{"compound": "a-InGaZnO4 obtained at a quenching rate of 270 K ps⁻¹", "system": "In atom (bonded to 5 O; to 6 O without the defect; 2.58 Å from the defect) at an O vacancy (charge +2; the missing O was bonded to 1 In and 3 Zn; nearest metals Zn at 1.9 Å, Zn at 2.1 Å, In at 2.6 Å, Zn at 2.9 Å and Ga at 3.3 Å)", "method": "LAK on r²SCAN geometries", "remark": "such values missed their lab check, which had only other elements; a learned potential made the glass; includes a lasting rearrangement of the glass", "¹¹⁵In quadrupolar coupling constant C_Q [MHz]": 183}